amorphous HfO2 with 6.7 OH per nm², surface Hf atom (bonded to 6 O, and to O of the adsorbate; 3.0 Å below the adsorbate-free surface's top heavy atom) beside intact adsorbed SO2, coverage 0.84 per nm² / PBEsol ΔSCF on r2SCAN+rVV10 geometries (remark: its lab check passed, but had no case like this; one small patch, and a learned potential made the glass; its calibration, in a metal, may not carry over; less sure for a transition metal in a compound) / core-level Hf 4f7/2 binding energy (from the vacuum level of the adsorbate-free surface, calibrated to one measured line) 20.56 eV